According to HSE06, the neutral S vacancy (VS) (site 1 of 4) in Cd6ZnS7 [I-4m2] (calculated in a cell of 28 atoms) has a mean outward relaxation of the nearest neighbours around the defect of -0.235 Å and a maximum host-atom displacement of 0.804 Å.
According to HSE06, a substitutional In impurity at the Al site (InAl) (site 1 of 5) in ScAl5N6 [P3m1] (sublattice concentration 1/20) has a cell length a of 3.182 Å, a length of lattice vector c of 15.31 Å, an average distance from the impurity site to the 4 nearest atoms of 2.100 Å and a per-atom volume change ΔV/V_0 of 1.742 %.
According to r2SCAN, Ti4GeC2P [P-6m2] has a cell length a of 3.140 Å and a length of lattice vector c of 12.15 Å.
At the PBEsol+SOC level, Cs2NiCl5 [I4mm] shows a maximum local spin moment of 0.651 μ_B and a maximum on-site orbital magnetic moment (absolute value) of 0.018 μ_B.
At the HSE06 level, the (110) surface of LaNiBi [F-43m] (7.0 Å thin film) shows a calculated energy gap of 0.3 eV.
According to rVV10, a substitutional Ge impurity at the C site (GeC) (site 2 of 8) in WSi7C8 [Pm] (sublattice concentration 1/16) (remark: doubtful: it includes the strain energy of another functional's geometry) has a substitution energy of 4.0 eV.
According to PBEsol, the (110) surface of Co3Pt4Cu [P4/mmm] (7.6 Å film) has an E_surf of 2.5 J/m².
According to HSE06, a neutral O interstitial defect (O(i)) in La2Rh3AuGa4 [P-4m2] (calculated in a cell of 30 atoms) has a DOS within ~0.4 eV of E_F of 0.508 states/eV per atom.